r²SCAN+rVV10 run on Ti2SnO6 [Pca2_1] finished: net magnetization = 0.0 μB per atom